* Ba3BiC3H3TeIF6 (P3): HSE06 computed band gap 1.46 eV
* brannerite-type CdV2O6 (C2/m): r2SCANh computed band gap 3.50 eV
* Cs6TlGaSb4 (I222): r2SCAN computed band gap 0.74 eV
* TlGaP2 (I-42d): HSE06 computed band gap 0.98 eV
* K5AlO4 (Pbca): HSE06 computed band gap 3.89 eV
* Cs2Rb3SnP3 (P21/c): HSE06 computed band gap 1.51 eV
* Li2Ba3Zr(PO4)4 (P-3): HSE06 computed band gap 5.48 eV
* RbGe (rubidium germanide) (P-43n): HSE06 computed band gap 1.68 eV
* Si2(CN2)N2 (P21): r2SCAN+rVV10 computed band gap 5.03 eV
* K2Sn2O3 (R32): HSE06 computed band gap 1.67 eV
* Mg3As2 (magnesium arsenide) (Ia-3): HSE06 computed band gap 2.04 eV [expt.: band gap = 2.6 eV (cubic)]
* LaGa6 (P4/mmm): r2SCAN computed band gap 0.00 eV
* ordered Cd0.5Zn0.5Te0.5Se0.5 (R3m): HSE06 computed band gap 1.65 eV
* Lu3ZrN4 (Cmmm): r2SCAN computed band gap 0.00 eV
* Sc2SeS2 (Immm): evGW0 computed band gap 2.78 eV
* Cu2ZnGeTe4 (Pc): HSE06 computed band gap 0.82 eV